DFT results

crystal & case & theory & remark & net Bader charge of the nitrogen atom in the ground state [e] & Q$_{Bader}$ of N (final state, incl. core-hole charge) [e] & change in adsorbate Bader electron population from the ground state to the core-hole state (overestimates electron transfer) & spread of initial-state N 1s binding-energy shifts over like sites (maximum minus minimum) [eV] \\
\hline
a-InGaZnO$_4$ functionalized with OH at 6.9 groups/nm² & N atom (bonded to 2 C and Ta; accepting an H bond from O; one of 2 alike) of intact adsorbed Ta(NMe2)5, surface concentration Γ = 0.86 nm⁻² & r2SCAN on r2SCAN+rVV10 geometries & one small patch, and a learned potential made the glass; the surface is metastable, as it has a lower form; at best metastable, as a reacted form is lower & -1.24 & -1.17 & 0.13 & 0.07 \\